With HSE06, we obtain for Si2H(OH) (Cm) a calculated direct gap E_g^dir of 2.01 eV.
Calculations on BaSmFe2O5 (P4/mmm) with PBEsol, harmonic yield a maximum phonon frequency (PBEsol) of 568 1/cm, a largest imaginary phonon frequency from PBEsol (shown as negative, 0 if none) of 0 1/cm and a lowest Γ-point optical phonon frequency (PBEsol, negative if imaginary) of 79 1/cm.
With r2SCAN, at 0 K, by one route, we obtain for orthorhombic ZnGeN2 a spontaneous polarisation of 134.9 μC/cm².
With r2SCAN, we obtain for Cs2TlGaF6 (Fm-3m) a volume per atom of 19 Å3/atom.
Calculations on K2MnBr2F4 (C2/m) with r2SCAN+U yield an energy gain from the polar distortion of 0.0 meV/atom and a polarisation reversal barrier of 0.0 meV/atom.
Calculations on Fr2NaAsI6 (Fm-3m) with r2SCAN yield an enthalpy of formation of -1.1 eV/atom.
With r2SCAN, we obtain for CdGaPS (R3m) a mass density of 4.52 g/cm^3, a decomposition energy (negative if stable) of 39 meV/atom and a crystal binding energy relative to isolated atoms of 3.19 eV/atom.
With r2SCAN, we obtain for NaLiAu (Pnma) an enthalpy of formation of -0.3 eV/atom.